When an orthorhombic (Pca2_1) Hf0.5Zr0.5O2(111) ferroelectric capacitor with Ru(0001) electrodes at zero bias (6 cation planes thick, ordered alloy, hcp Ru strained to fit the film, abrupt single-domain model, polarization counted from cubic fluorite, with 1/2 N added for each outermost cation at its top interface, polarized toward the top interface, at the interface that the polarization points toward) is calculated with r2SCAN+rVV10 (remark: not checked against measurements), the areal density of contacts from the film's N to the electrode's Ru is 13.3 per nm², the shortest length of contacts from the film's N to the electrode's Ru is 1.92 Å, the mean length of contacts from the film's N to the electrode's Ru is 2.01 Å, the areal density of contacts from the film's O to the electrode's Ru is 6.6 per nm², the shortest length of contacts from the film's O to the electrode's Ru is 2.18 Å and the mean length of contacts from the film's O to the electrode's Ru is 2.19 Å.